Calculations on high quartz (SiO2) with DFT (PBEsol) yield a calculated band gap of 5.49 eV. Experiment gives SiO2 (phase not stated) a band gap of 9.0 eV (300 K). With HSEsol, we obtain for wurtzite CdSe (P63mc) a calculated band gap of 1.51 eV. In the lab, it shows a band gap of 1.74 eV (hexagonal). With DFT (PBE), we obtain for orthorhombic RuVO4 (Cmmm, orthorhombic) (biaxially strained by +2% in the (001) plane) a lattice constant a of 6.711 Å, a lattice constant b of 6.807 Å, a lattice constant c of 2.749 Å, a density of 5.712 g/cm³, a mean distance to the nearest neighbour of 1.939 Å and a shortest distance from V to its first shell of neighbours of 1.915 Å. Calculations on hexagonal SnC11 (P-6m2, hexagonal) with GFN1-xTB (tight binding) (remark: without LO-TO splitting) yield a highest zone-center phonon frequency of 2429 cm⁻¹. Calculations on monoclinic Sn3S4Se2 (Cm, monoclinic) (-2.25% biaxial (001) strain at constant perpendicular cell length) with HSE06@PBE yield a calculated band gap of 1.45 eV. With PET-OMat-S (machine-learned potential), we obtain for orthorhombic AgMo (Cmmm, orthorhombic) (+1.6% biaxial (001) strain at constant perpendicular cell length) an energy relative to the unstrained cell of 9.808 meV/atom and a mean in-plane stress, positive in tension of 5.738 GPa. Calculations on hexagonal Pt6SiGe2 (P-6, hexagonal) with PET-OMat-S (machine-learned potential) (remark: without LO-TO splitting) yield a highest zone-center phonon frequency of 350 cm⁻¹. With CHGNet 0.3.0 (machine-learned potential), we obtain for tetragonal CoSnPF (P4/mmm, tetragonal) (remark: without LO-TO splitting) a highest zone-center phonon frequency of 251 cm⁻¹.